Simulation summary

Task: estimate the r2SCAN result for W at an interstitial site in c-BP.
Answer: shortest W–B bond length, q = 0 2.08 angstrom

Q: What does HSE06 give for W on the B site in cubic BAs?
A: The shortest W–B bond length, q = +1 is 2.10 angstrom, the Δr(W) from the lattice site, q = +1 is 2.05 angstrom, the shortest W–B bond length, q = 0 is 2.10 angstrom, the Δr(W) from the lattice site, q = 0 is 2.03 angstrom, the shortest W–B bond length, q = -1 is 2.11 angstrom and the Δr(W) from the lattice site, q = -1 is 2.07 angstrom.